| Compound | Space group | Case | Theory | Remark | Result |
|---|---|---|---|---|---|
| tetragonal hafnium oxide | - | N in an interstitial position | HSE06 | this charge state isn't settled | distance from the N atom to its nearest neighbour, O (charge +5) 1.22 Å; distance from the N atom to its nearest neighbour, O (charge +3) 1.37 Å; distance from the N atom to its nearest neighbour, O (charge +1) 1.41 Å; distance from the N atom to its nearest neighbour, O (charge -1) 1.45 Å; distance from the N atom to its nearest neighbour, O (charge -2) 1.45 Å |
| alpha-beryllium oxide | - | N in an interstitial position | DD-RSH-CAM | this charge state isn't settled | distance from the N atom to its nearest neighbour, O (charge +3) 1.06 Å; distance from the N atom to its nearest neighbour, O (charge +2) 1.11 Å; distance from the N atom to its nearest neighbour, O (charge +1) 1.21 Å; distance from the N atom to its nearest neighbour, O (charge 0) 1.31 Å; distance from the N atom to its nearest neighbour, O (charge -1) 1.38 Å; distance from the N atom to its nearest neighbour, Be (charge -3) 1.65 Å |
| cubic dysprosium oxide (Dy2O3) | Ia-3 | N substituting for O | HSE06 | - | distance from the N atom to its nearest neighbour, O (charge +3) 1.26 Å; displacement of the N atom from the lattice site (charge +3) 1.09 Å; distance from the N atom to its nearest neighbour, O (charge +2) 1.37 Å; displacement of the N atom from the lattice site (charge +2) 0.96 Å; distance from the N atom to its nearest neighbour, Dy (charge 0) 2.29 Å; displacement of the N atom from the lattice site (charge 0) 0.08 Å |
| monoclinic tungsten trioxide (WO3) | P2_1/c | N in an interstitial position | HSE06 | - | distance from the N atom to its nearest neighbour, O (charge +3) 1.23 Å; distance from the N atom to its nearest neighbour, O (charge +1) 1.17 Å; distance from the N atom to its nearest neighbour, O (charge 0) 1.26 Å |
| orthorhombic zirconia (ZrO2) | Pca2_1 | N substituting for O, 4a site, nearest neighbours 3 Zr + 1 O, d_avg = 2.23 Å | r²SCAN | - | distance from the N atom to its nearest neighbour, O (charge +5) 1.29 Å; displacement of the N atom from the lattice site (charge +5) 1.88 Å |
| rutile titanium dioxide | P4_2/mnm | N in an interstitial position | r²SCAN | - | distance from the N atom to its nearest neighbour, O (charge +3) 1.25 Å; distance from the N atom to its nearest neighbour, Ti (charge -3) 1.99 Å |
| ferroelectric LiNbO3 | R3c | N on O's site | r²SCAN | - | distance from the N atom to its nearest neighbour, O (charge +5) 1.27 Å; displacement of the N atom from the lattice site (charge +5) 1.43 Å; distance from the N atom to its nearest neighbour, O (charge +4) 1.35 Å; displacement of the N atom from the lattice site (charge +4) 1.51 Å |
| c-indium oxide | - | N in an interstitial position | r²SCAN | - | distance from the N atom to its nearest neighbour, O (charge +3) 1.29 Å; distance from the N atom to its nearest neighbour, O (charge +2) 1.36 Å; distance from the N atom to its nearest neighbour, O (charge +1) 1.26 Å; distance from the N atom to its nearest neighbour, O (charge 0) 1.34 Å |
| cubic yttrium oxide | Ia-3 | N in an interstitial position | r²SCAN | this charge state isn't settled | distance from the N atom to its nearest neighbour, O (charge +1) 1.27 Å |
| cubic strontium titanate | - | N substituting for O | HSE06 | - | distance from the N atom to its nearest neighbour, O (charge +3) 1.25 Å; displacement of the N atom from the lattice site (charge +3) 0.33 Å; distance from the N atom to its nearest neighbour, O (charge +2) 1.34 Å; displacement of the N atom from the lattice site (charge +2) 0.11 Å; distance from the N atom to its nearest neighbour, Ti (charge -1) 1.85 Å; displacement of the N atom from the lattice site (charge -1) 0.01 Å |
| YAG (YAG) | - | N in an interstitial position | DD-RSH-CAM | this charge state isn't settled | distance from the N atom to its nearest neighbour, O (charge +3) 1.22 Å; distance from the N atom to its nearest neighbour, O (charge +2) 1.32 Å; distance from the N atom to its nearest neighbour, O (charge 0) 1.33 Å; distance from the N atom to its nearest neighbour, O (charge -1) 1.45 Å; distance from the N atom to its nearest neighbour, Al (charge -3) 1.79 Å |